| Crystal | System | Theory | Remark | Result |
|---|---|---|---|---|
| (0001)-oriented AlN with three-quarters of a monolayer of fluorine atoms, referenced to the topmost aluminum layer | surface Al atom (bonded to F and 3 N; 1.7 Å below the adsorbate-free surface's top heavy atom; one of 4 alike) beside reacted SiCl4 (split into Cl3Si (on F) and Cl (on Al)), adsorbed at an areal density of 1.00/nm² | r2SCAN ΔSCF on r2SCAN+rVV10 geometries | its lab check passed, but had no case like this; the slab has an unscreened polarization field; the slab's own field lowers the top's lines by roughly 0.55 eV against the substrate's; other products may be lower | ΔBE(Al 2p3/2) vs. the substrate peak -0.33 eV; initial-state component of the Al 2p3/2 binding energy shift with respect to the substrate line -0.74 eV |
| amorphous In-Ga-Zn-O (In:Ga:Zn = 3:1:2) | In atom (bonded to 5 O at 2.05 to 2.33 Å), quenched, defect-free, sample ID 5 | HSE06 on r2SCAN geometries | such values missed their lab check, which had only other elements; a learned potential made the glass | ¹¹⁵In quadrupolar coupling constant C_Q 287 MHz |